Simulation summary

crystal	symmetry	theory	onset of strong absorption (10 per μm) [eV]	reflectance at 589 nm [%]	refractive index at 589 nm	extinction coefficient at 589 nm	refractive index at 193 nm	extinction coefficient at 193 nm
Mg2AgGaS4	I-42m	RS-DDH	4.482	14.20	2.209	0.000	2.648	0.847
Sc2CrO6	I-42m	hybrid DFT (HSE06)	3.764	16.71	2.383	0.000	2.198	0.946
Ir₄As₄Te₃Se	R3, rhombohedral	DFT-PBEsol	1.712	51.71	5.732	1.468	1.440	2.584
Ta2NbVO10	P-4m2	DFT-PBEsol	3.004	20.29	2.639	0.005	1.649	1.482